DFT results

Task: estimate the r²SCAN result for cobalt impurity at the CSL Σ9 (221)[1$\bar{1}$0] symmetric tilt boundary in fcc copper (Cu-site substitution at the loosest site, GB area per solute 0.77 nm²) (remark: this method missed its lab check).
Answer: solute segregation energy, referenced to a substitutional site in bulk Cu (negative values favour segregation) 0.06 eV